We ran PBE+U on CoNbO$_{4}$ (C2/m) and found that its magnetic moment per atom is 0.00 μ_B/atom.
We ran DFT (LDA) on SrIn$_{2}$Al$_{2}$ (Imm2) and found that its formation energy from the elements is -0.29 eV atom⁻¹.
We ran PW91 on TaNb$_{2}$VO$_{10}$ (P4mm) and found that its computed direct band gap is 0.235 eV.
When In5PAs2Sb2 (Imm2) (+1.5% biaxial strain in the (001) plane) is calculated with MACE-MPA-0+D3(BJ) (machine-learned potential), the total energy per atom referenced to zero strain is 1.983 meV per atom and the direction-averaged in-plane stress σ$_{ip}$ (positive for tension) is 0.696 GPa.